DFT results

## Ni2CoTe4 (Imma)
r²SCAN results
N(E_F): 0.40 per eV per atom